According to r2SCAN+SOC, Sr₂Pd₃P₃ (Immm) (r2SCAN structure, axes a < b < c) has an average Fermi velocity of 5.38 ×10⁵ m/s. At the r2SCAN meta-GGA level, N on O's site in amorphous In-Ga-Zn oxide (In:Ga:Zn = 5:1:6) (charge +1, as N bonded to an O, with O bonded to Zn at 2.07 Å, In at 2.11 Å, and N bonded to Ga at 1.93 Å, Zn at 1.97 Å, Zn at 2.20 Å) (remark: a learned potential made the glass) shows an O–N bond distance of 1.527 Å, a highest harmonic vibrational frequency of the defect atoms (host fixed) of 756 cm-1, a net atomic charge of that O from Bader analysis of -0.89 e and a net atomic charge of that N from Bader analysis of -0.88 e. According to ωB97M-V/SMD//B3LYP-D4, the ring opening of SiF₂O(SiH₂O)₂, a cluster model of strained SiO₂, by HF₂⁻ in aqueous solution at the Si–O bond of SiF₂-O (3 further explicit waters, etchant at 1 mol/L, associative path) (remark: this method missed its lab check) has a relative Gibbs energy of intermediate 3 (adduct, 25 °C, separated reactants = 0) of 6.8 kJ/mol, a Gibbs free energy of TS4 (Si–O cleavage and H transfer) relative to the separated reactants at 25 °C of 9.5 kJ/mol and a ΔGPC relative to isolated reactants (T = 25 °C) of -36.7 kJ/mol. At the rev-vdW-DF2 level, W2 on S-deficient monolayer MoS₂ (freestanding, one S vacancy per 16 top S sites) (lowest form found, unreacted with the surface) (remark: the same calculation in r2SCAN+rVV10 missed its lab check; rests on an intact structure that is metastable against reacting with the surface; the flat form isn't level) shows an energy per metal atom referenced to the bulk phase of the metal of 3.26 eV and a cluster binding energy per atom with respect to atoms in vacuum (> 0 if bound) of 5.47 eV. At the HSE06 + Boltzmann transport with a constant relaxation time level, BaCu₂Ga (R3̄m) (r2SCAN structure) (remark: the same calculation in r2SCAN missed its lab check on Hall coefficients for a constant mean free path; so anisotropic that a polycrystal's value can lie far from the mean) shows an ordinary RH at 295 K (H ∥ a, low-field limit, negative if electron-like) of 0.893 ×10⁻¹⁰ m³/C, an ordinary weak-field Hall coefficient at 295 K with the field along the c axis (negative for electron-like carriers) of 2.34 ×10⁻¹⁰ m³/C and an ordinary RH at 295 K (low-field limit, directional average, negative if electron-like) of 1.38 ×10⁻¹⁰ m³/C. At the ωB97M-V//ωB97X-D3(BJ) level, the gas-phase dissociative ionization e⁻ + Si(nPr)Cl → SiCl⁺ + nPr + 2 e⁻ (remark: not checked against measurements) shows a thermodynamic energy threshold E_thr at 0 K of 10.15 eV. According to HSE06 on r2SCAN geometries, an H atom (of a hydroxyl; nearest O at 0.971 and 2.33 Å; its O has Ga at 2.01 Å (which has 5 O), Zn at 2.01 Å (4 O), Zn at 2.10 Å (5 O)) at interstitial H (charge +1; as a hydroxyl; nearest metals Ga at 2.4 Å, Zn at 2.4 Å, Zn at 2.5 Å, Zn at 2.8 Å and Ga at 2.9 Å) in a-InGaZnO₄ (remark: such values missed their lab check, which had only other elements; a learned potential made the glass) has a quadrupolar coupling C_Q(²H) of 0.282 MHz and an electric field gradient asymmetry parameter of 0.06. At the r2SCAN meta-GGA level, Si at the [12̄10](101̄1) STGB in hcp Ru (tilt axis [12̄10], boundary plane (101̄1)) (one solute atom per 0.66 nm²) (remark: only its sign was checked against measurements) shows a solute-induced change in the work of separation per solute atom in the Rice-Wang model, lowest-energy site on either fracture surface (negative = embrittling) of -0.60 eV and a change in work of separation per unit area (solute at its most stable site on either fracture surface) of -0.15 J/m2. According to a collision-limit estimate on ωB97M(2)//PBE0-D3(BJ), the gas-phase reaction Si2H6 → SiH2(SiH3) + H (remark: not checked against measurements) has an upper-limit estimate of log10(k∞ / s⁻¹) at T = 200 °C of -23.7, an upper-limit estimate of log10(k∞ / s⁻¹) at T = 300 °C of -16.5 and an upper-limit estimate of log10(k∞ / s⁻¹) at T = 400 °C of -11.4. At the r2SCAN meta-GGA level, the fcc Cu(001) / fcc Rh(001) junction (listed from the bottom up, matched at 10:9 surface cells, strained by up to 0.4%, each crystal's close-packed rows turned from the last one's by 18°) (remark: this method missed its lab check; an idealized interface; it has moments that may be an artifact) shows a work of adhesion of Rh on Cu of 3.38 J/m2. According to scalar-relativistic r2SCAN, a pair of neutral Ar and Mo atoms in vacuum (lowest electronic state found, relative to the separate atoms) (remark: not checked against measurements) has a pair potential V(r) at r = 1.2 Å of 55.80 eV, a pair potential V(r) at r = 1.3 Å of 38.04 eV, a pair potential V(r) at r = 1.4 Å of 26.06 eV, a pair potential V(r) at r = 1.5 Å of 17.95 eV, a pair potential V(r) at r = 1.6 Å of 12.42 eV and a pair potential V(r) at r = 1.8 Å of 6.152 eV. According to r2SCAN meta-GGA, an O atom (bonded to 3 Ga at 1.86 to 1.89 Å) in amorphous In-Ga-O with In:Ga = 1:2 (defect-free, quenched sample 1) (remark: such values missed their lab check; a learned potential made the glass) has a C_Q(¹⁷O) of 3.61 MHz and an electric field gradient asymmetry parameter of 0.26. According to HSE06 hybrid DFT, an O vacancy with added H near the interface of SiO2 on 4H-SiC(11-20) (0.6 Å into the amorphous SiO2 from interface 1) (remark: one site in one model; the passivant doesn't stay bonded at the defect; not checked against measurements) has a binding energy (positive if bound) relative to interstitial H 2.1 Å into the amorphous SiO2 (Fermi level at the VBM of 4H-SiC) of 0.32 eV, a binding energy (positive if bound) relative to interstitial H 2.1 Å into the amorphous SiO2 (Fermi level at mid-gap of 4H-SiC) of -0.19 eV and a binding energy (positive if bound) relative to interstitial H 2.1 Å into the amorphous SiO2 (Fermi level at the CBM of 4H-SiC) of 0.02 eV. At the ωB97X-D3(BJ) level, gaseous SiF2Br2⁻ (doublet, anion of: dibromodifluorosilane) shows a silicon–fluorine distance (centre to ligand) of 1.621 Å, a silicon–bromine distance (centre to ligand) of 2.439 Å, a θ(Br–Si–Br) of 158 degrees, an angle Br-Si-F of 97 degrees and a θ(F–Si–F) of 103 degrees. According to HSE06 hybrid DFT, an O-site vacancy (V_O) in theta-alumina (charge -1, spin 1/2, on the O site with 3 Al at a mean 1.79 Å, about Cs symmetry, nucleus: Al with 3 O at 1.81 to 1.88 Å and 1 Al at 2.46 Å, 3.04 Å from the atom with the most spin, mean of 2 alike) (remark: the isotropic part lacks core polarization) has a ²⁷Al Fermi contact coupling A_iso of 164 MHz and a b(²⁷Al) = (A∥ − A_iso)/2 of 23.3 MHz. At the ωB97M-V without VV10//ωB97X-D3(BJ) level, gaseous SnCp2 (name: bis(cyclopentadienyl)tin) shows a permanent electric dipole moment of 0.36 D. According to r2SCAN meta-GGA, the Σ5 (210)[001] symmetric tilt grain boundary in fcc Ir (pulled along its normal at 0 K with the lateral lattice held, 30-site bicrystal 3.9 Å across at its narrowest with boundaries 13 Å apart, 450 eV cutoff, strain counted from the clean bicrystal's length, tension positive) (remark: a rearranged structure's, as it has already given way in part) has a normal stress under 7.5% tensile strain of 29.0 GPa and a normal stress under 8.25% tensile strain of 31.0 GPa. At the r2SCAN on r2SCAN+rVV10 geometries level, the reaction Si-C + NH3 → Si-NH2 + H-C of one molecule with one Si-C bond in amorphous hydrogenated silicon carbide (a-SiC:H) containing 42 at.% hydrogen (Si₄₀C₄₄H₆₀ model) (at one 1.92 Å bond picked for a low transition state, with the attacked Si bonded to 1 H and 3 C, and the leaving C to 4 Si at angles of 82°, 110° and 130° to the bond) (remark: the same calculation in r2SCAN+rVV10 missed its lab check on reaction energies; the glass is a bond-switching model; the molecule falls apart with no barrier) shows an energy of reaction from the separated gas molecule and glass, negative when energetically favored of -0.23 eV. According to DFT (PBEsol), rutile TiO₂ with 1 Ti replaced by Ce in a supercell of 8 formula units (stress-free, space group Cm) (remark: not checked against measurements) has a lowest optical phonon frequency ω(Γ) for the 24-atom cell with no LO-TO correction of 31 cm-1 and a maximum zone-center optical frequency ω_max for the 24-atom cell excluding LO-TO splitting of 790 cm-1. At the LAK on r2SCAN geometries level, a Ga atom (bonded to 4 O; to 5 O without the defect; 2.16 Å from the defect) at an O vacancy holding two H (charge +2; as one H on metal and a hydroxyl; the missing O was bonded to 1 In and 2 Ga; nearest metals In at 2.0 Å, Ga at 2.2 Å, Ga at 2.2 Å, Ga at 3.2 Å and In at 3.3 Å) in amorphous In-Ga-O with In:Ga = 1:1 (remark: such values missed their lab check; a learned potential made the glass; the structure isn't a minimum in HSE06) shows a ⁷¹Ga quadrupolar coupling constant C_Q of 28.7 MHz. At the RPBE on rescaled r2SCAN geometries level, an extra H atom in amorphous TiN (in one cell, at the highest saddle of the easiest endless path, with nearby atoms N 1.31, N 1.37, Ti 2.07, Ti 2.13, Ti 2.36, Ti 2.54, Ti 2.58 Å away, without zero-point energy) (remark: not checked against measurements; for H in metallic glasses such barriers are mostly above the measured ones; a learned potential made the glass) shows an activation energy for permeation per atom relative to H₂ gas of 1.43 eV and a diffusion energy barrier of 1.98 eV. At the r2SCAN meta-GGA level, an O vacancy near the interface of amorphous HfO2 on amorphous InGaZnO4 (0.1 Å into the amorphous InGaZnO4 from interface 2, total charge +2, reaction: H in the O vacancy + H on a nearby anion → the vacancy + H2) (remark: one path at one site in one model; not checked against measurements) shows a reverse barrier of 0.14 eV. According to PBEsol + Boltzmann transport with a constant mean free path, zirconium dodecaboride (Fm3̄m) (r2SCAN structure) (remark: the same calculation in r2SCAN missed its lab check) has an ordinary Hall coefficient for ωcτ ≪ 1 at 295 K (RH < 0 for electrons) of -2.30 ×10⁻¹⁰ m³/C. At the r2SCAN on HSE06 geometries level, a pair made of N incorporated on the As sublattice and a Ga-site vacancy (N_As–V_Ga) in gallium arsenide (charge -2, spin 1/2, about C1 symmetry, nucleus: As with 4 Ga at 2.45 to 2.50 Å, 7.71 Å from the atom with the most spin) (remark: the isotropic part lacks core polarization; in a test radical the isotropic part was over 25% off the all-electron value) shows an isotropic hyperfine coupling to arsenic-75 of 24.3 MHz and a ⁷⁵As anisotropic hyperfine constant b (A∥ = a + 2b) of 14.4 MHz.